Task: estimate the r2SCAN+SOC result for orthorhombic In3PdTi2Zr10 [Pmm2] (short dopant–dopant distance).
Answer: density of states within about 0.4 eV of the Fermi level 1.050 states/eV per atom

Q: What does r²SCAN give for tetragonal Rh3ScY2 [P4/mmm]?
A: The density of states within about 0.4 eV of the Fermi level is 0.445 states/eV per atom.

Q: What does HSE give for Zr3Pd4P4 [Immm]?
A: The density of states within about 0.4 eV of the Fermi level is 0.258 states/eV per atom.

Q: What does r2SCAN+SOC give for hexagonal InTi3N2 [P6_3/mmc]?
A: The density of states within about 0.4 eV of the Fermi level is 0.510 states/eV per atom.

Task: estimate the HSE12s result for the Au_Ca⁰ defect in tetragonal GaAuCa2 [P4/mmm] (32-site supercell).
Answer: density of states within about 0.4 eV of the Fermi level 0.441 states/eV per atom

Q: What does r²SCAN give for triclinic Bi3In3Se3S5 [P1]?
A: The density of states within about 0.4 eV of the Fermi level is 0.235 states/eV per atom and the energy of mixing from In3Bi3Se8 and In3Bi3S8 in the R-3m structure is 4.145 meV/atom.

Task: estimate the r2SCAN+SOC result for a neutral Au-on-Bi antisite in Au2Ag2SnBi [I4mm] (30-atom cell).
Answer: density of states within about 0.4 eV of the Fermi level 0.340 states/eV per atom

Q: What does GFN1-xTB (tight binding) give for the F_i⁰ defect in trigonal MoTiS2Se2 [P3m1] (24-site supercell) (remark: doubtful: it relaxed to a cell whose proportions differ from the given one's by over 8%)?
A: The density of states within about 0.4 eV of the Fermi level is 0.601 states/eV per atom.

Task: estimate the rev-vdW-DF2 result for monoclinic GaCuV2 [P2_1/m].
Answer: density of states within about 0.4 eV of the Fermi level 0.701 states/eV per atom

Task: estimate the BEEF-vdW result for the V_Sn⁰ defect in tetragonal SnGa2La2 [P4/mbm] (30-site supercell).
Answer: density of states within about 0.4 eV of the Fermi level 0.755 states/eV per atom

Task: estimate the r²SCAN result for monoclinic Au5Ca4Si3 [Cm].
Answer: density of states within about 0.4 eV of the Fermi level 0.308 states/eV per atom

Task: estimate the HSE result for a neutral Sb vacancy (site 2 of 2) in Ba8Sb5Te [I-4] (28-atom cell) (remark: doubtful: the average over energy may be far from the value at the Fermi level itself, and can even change the other way).
Answer: density of states within about 0.4 eV of the Fermi level 0.100 states/eV per atom

Task: estimate the GGA-PBEsol result for tetragonal Rh2MoMg [P4/mmm].
Answer: density of states within about 0.4 eV of the Fermi level 0.657 states/eV per atom

Q: What does MS-PBEl give for tetragonal ZnK3F6 [I4/m]?
A: The density of states within about 0.4 eV of the Fermi level is 0.560 states/eV per atom.

Q: What does r2SCAN+D3(BJ)-ATM+SOC give for the As_Se defect (site 9 of 10) in trigonal Sn2Ti2TaSe10 [P3m1] (site fraction 1/30)?
A: The density of states within about 0.4 eV of the Fermi level is 0.347 states/eV per atom.

Task: estimate the HISS result for a neutral Ga-on-Y antisite in YZn6Ga2 [P4/mmm] (36-atom cell).
Answer: density of states within about 0.4 eV of the Fermi level 0.196 states/eV per atom